First-principles data

With r2SCAN+SOC, we obtain for the Cs2TcBr4I2(100) surface (I4/mmm, No. 139) (7.8 Å film) a calculated E_g of 0.00 eV. Calculations on a two-dimensional crystal of BiSbTe3 (R3m, No. 160) (2 layers) with rev-vdW-DF2 yield a calculated E_g of 0.45 eV. With GGA-PBEsol, we obtain for a thin film exposing the (110) face of NbRuRhAl (about 8 Å thick) a calculated E_g of 0.00 eV. Calculations on ordered Cs0.8K0.2H (R-3m, No. 166) with HSE yield a calculated E_g of 3.35 eV.